{"formula": "Hf(NEtMe)4 adsorbed on amorphous SiO2 with 4.1 Si-CH3 per nm²", "case": "adsorbed without dissociation, 0.69/nm²", "xc": "r2SCAN+rVV10", "remark": "not checked against measurements; one small patch, and a learned potential made the glass", "adsorption energy E_ads (negative = exothermic) [eV]": -0.89}